Q: What does r²SCAN give for a Fe interstitial defect (Fe<sub>i</sub>) in SrGa<sub>4</sub>O<sub>7</sub> (No. 15) (remark: may include the filling of a band)?
A: The binding energy of an extra iron atom to the host lattice is -3.31 eV.

Task: estimate the r²SCAN result for Ca<sub>47</sub>MoSn<sub>16</sub>O<sub>16</sub> (No. 139).
Answer: calculated VBM–CBM gap 0.00 eV

Task: estimate the HSE06+D3 result for HgGa<sub>4</sub>Sb<sub>4</sub>Te (No. 160).
Answer: cell volume per atom 28.7 Å³/atom

Task: estimate the r2SCAN+rVV10 result for the (100) surface of La3MgO (Pm-3m).
Answer: surface energy γ 0.99 J m⁻²

Q: What does r²SCAN give for Sr<sub>2</sub>GdOsO<sub>6</sub> (No. 12)?
A: The theoretical density is 7.28 g/cm^3, the decomposition energy (negative if stable) is 6 meV/atom and the cohesion energy is 5.97 eV per atom.

Task: estimate the the study of a defect (r2SCAN, against HSE06's band edges) result for N on O's site in Zn3BeO4 (I-42m).
Answer: E<sub>f</sub>(defect) at E<sub>F</sub> = (E<sub>V</sub> + E<sub>C</sub>)/2 for the most favorable chemical potentials 2.60 eV

Q: What does r2SCANh give for ZnSc2S4 (Fd-3m)?
A: The cell volume per atom is 20.6 Å³/atom.

Task: estimate the HSE06 with spin-orbit coupling where it matters, at 300 K result for SnWO<sub>4</sub> (No. 52).
Answer: conduction-band DOS effective mass from HSE06 3.19 m_0

Task: estimate the r²SCAN result for ordered Cs<sub>0.75</sub>Rb<sub>0.25</sub>EuMo<sub>2</sub>O<sub>8</sub> (No. 5).
Answer: bulk elastic modulus 39 GPa

Q: What does r²SCAN give for cubic perovskite BaFeO<sub>3</sub>?
A: The elongation of the equilibrium crystal shape is 1, the flatness of the equilibrium crystal shape is 1, the largest {hkl} Wulff area fraction is 99 %, the surface energy weighted by Wulff facet area fractions is 0.656 J m⁻², the formation energy at a particle size of 5 nm is -2.132 eV per atom and the Wadell sphericity of the Wulff polyhedron is 0.95.

Task: estimate the r²SCAN result for Ti<sub>2</sub>VSi<sub>2</sub> (No. 127).
Answer: formation enthalpy -0.74 eV per atom

Task: estimate the r²SCAN result for Ca2BiO2(AsO4) (Cmc21).
Answer: self-trapping energy for holes 0.53 eV and hole polaron level depth (ε<sub>pol</sub> − E<sub>VBM</sub>) 1.24 eV

Task: estimate the r²SCAN result for the (130) surface of Hf3AsN (Cmcm).
Answer: electron work function 3.58 eV

Q: What does r2SCAN+U give for TaMoO<sub>4</sub> (No. 65)?
A: The theoretical density is 7.87 g/cm^3 and the decomposition energy (negative if stable) is 30 meV/atom.

Q: What does RPBE give for Rb<sub>3</sub>Mo<sub>15</sub>Se<sub>17</sub>(10-10) (No. 176)?
A: The non-dissociative CO<sub>2</sub> adsorption energy with the RPBE functional is -0.11 eV.

Q: What does r²SCAN give for the (112) surface of ThSi2-type YSi2 (I41/amd)?
A: The electron work function is 4.04 eV.
Measurements on YSi2 (phase not stated) find a work function of 3.48 eV (thermionic emission).